Computed values

Within PBEsol, the band of the Si-O stretch of OH bonded to Si (mixed with the motion of the slab's own bonds; the higher in wavenumber of 2 such; one mode per cell) at the reacting site after the step Hf-O-H* + ZrCl4 → Hf-O-ZrCl3* + HCl (earlier: HfCl4 binds at O-H and loses Cl as HCl, then H2O replaces the grafted group's Cl with OH, releasing HCl (three times)) on α-cristobalite SiO2(101) surface with 4.9 single silanol groups per nm² (1.6 nm² surface cell) (remark: such values missed their lab check in r2SCAN+rVV10; the product may have lower forms) is found to have a harmonic wavenumber of 961 cm-1.
Within RPBE at r²SCAN's lattice, the complex formed by a C dopant on a Si site and a C dopant on a N site in beta-silicon nitride (charge +1, C1 symmetry, local vibrational mode: the highest of 4, in a phonon gap) (remark: its lab check passed, but had no case like this; the structure may be metastable in r2SCAN) is found to have a harmonic wavenumber (84-site cell, one k-point) of 810 cm-1.
The complex formed by N at an interstitial site and a substitutional C impurity in diamond cubic silicon in Fd-3m, no. 227 (charge +1, Cs symmetry, local vibrational mode: the 5th highest of 5) was studied in r2SCAN, where its harmonic wavenumber equals 556 cm-1 and its harmonic wavenumber (¹³C in place of ¹²C at the defect's C) equals 540 cm-1.
The complex formed by a Si dopant on a Hf site and a C dopant on an O site in baddeleyite-type hafnium oxide (charge +2, at a 3-fold site of O, C1 symmetry, local vibrational mode: the highest of 2) was studied in r2SCAN (remark: its lab check passed, but had no case like this), where its harmonic wavenumber equals 1033 cm-1, its harmonic wavenumber (¹³C in place of ¹²C at the defect's C) equals 1007 cm-1, its harmonic wavenumber (³⁰Si in place of ²⁸Si at the defect's Si) equals 1030 cm-1 and its harmonic wavenumber (¹⁸O in place of ¹⁶O at an O 1.43 Å from the defect's C) equals 1024 cm-1.
Within RPBE at r²SCAN's lattice, the complex formed by a C interstitial and a P dopant on a C site in 4H-silicon carbide (4H polytype, charge -1, C1 symmetry, local vibrational mode: the 2nd highest of 2) is found to have a harmonic wavenumber of 1003 cm-1.